S<sub>i</sub><sup>0</sup> in ZnCdS<sub>2</sub> [P6<sub>3</sub>mc] (32-atom cell, from the pure elements) was studied in PBE, where its formation enthalpy equals 1.61 eV.
A neutral Mg-on-Zn antisite in MgCd2ZnO4 [Pm] (32-atom cell, from the pure elements) was studied in PET-OMat-S (machine-learned potential), where its formation enthalpy equals -2.40 eV.
A neutral N interstitial in Sc3AlIn2N6 [P31m] (36-atom cell, from the pure elements) was studied in r2SCAN, where its formation enthalpy equals 3.36 eV.
Sn<sub>Ge</sub><sup>0</sup> in SnGeO<sub>4</sub> [Pnc2] (24-atom cell, from the pure elements) was studied in r2SCAN (remark: doubtful: it includes the strain energy of another functional's geometry), where its formation enthalpy equals -0.08 eV.
Within PBE+D3(BJ), v<sub>H</sub><sup>0</sup> (site 2 of 2) in a sheet of CaH<sub>4</sub>CdO<sub>4</sub> (20-atom cell, from the pure elements) (remark: doubtful: it includes the strain energy of another functional's geometry) is found to have a formation enthalpy of 2.98 eV.
Ge<sub>Si</sub><sup>0</sup> (6-fold site) in GeSi<sub>2</sub>N<sub>4</sub> [R3m] (28-atom cell, from the pure elements) was studied in RPBE (remark: doubtful: it includes the strain energy of another functional's geometry), where its formation enthalpy equals 3.29 eV.
Within SevenNet-0+D3(BJ) (machine-learned potential), a neutral H interstitial in cotunnite-type CaH2 [Pnma] (24-atom cell, Ca-rich) is found to have a formation enthalpy of 1.90 eV.
A neutral Ge vacancy in CaGaGe [P63/mmc] (36-atom cell, from the pure elements) was studied in PBE (remark: doubtful: it includes the strain energy of another functional's geometry), where its formation enthalpy equals 1.27 eV.